First-principles data

PBEsol gives a magnesium substitutional (Mg(Ge)) in diamond-cubic germanium in #227 (charge -2) (remark: the host's gap nearly or wholly closes in this functional; sensitive to a small gap between the defect's levels) a stretching force constant between Mg and Ge (the 4 nearest Ge) of 6.3 eV/Å².